O_i near the a-Al2O3/a-In3GaZn2O8 interface, 7.3 Å into the amorphous In3GaZn2O8 from interface 2, bonded to 1 In + 1 O + 1 Zn at charge +2, bonded to 2 In + 2 Zn at charge -2 by r²SCAN (remark: one site in one model; shallow levels aren't counted) → stable charge with the Fermi level at the VBM of amorphous In3GaZn2O8 1 e, stable charge with the Fermi level at the CBM of amorphous In3GaZn2O8 -2 e